Within DFT (r2SCAN), F on N's site in a stack of orthorhombic Hf0.5Zr0.5O2 between TiN(111) electrodes with 5.6 more O per nm² (1.0 Å inside the electrode from interface 1, at a site bonded to 6 Ti, 6.3×10¹³ per cm²) (remark: one site in one model; not checked against measurements) is found to have a formation energy at the metal gate Fermi level, chemical potentials from F2 and N2 molecules of 0.52 eV.
Within DFT (r2SCAN), O-for-N substitution in the TiN(111)/a-HfO2/TiN(111) stack (excess O: 5.2 nm⁻²) (1.1 Å inside the electrode from interface 1, at a site bonded to 6 Ti, 8.6×10¹³ per cm²) (remark: one site in one model; not checked against measurements) is found to have a formation energy at the metal gate Fermi level, chemical potentials from O2 and N2 molecules of -1.26 eV.
interstitial O in a stack of monoclinic ZrO2(010) between TiN(001) electrodes (2.0 Å from the electrode's outer plane at interface 1, 9.2×10¹³ per cm²) was studied in LAK (remark: one site in one model; the defect moves or rebonds away from this site; not checked against measurements), where its defect formation energy, E_F set by the metal electrode, μ from the total energy of the O2 molecule equals -5.57 eV.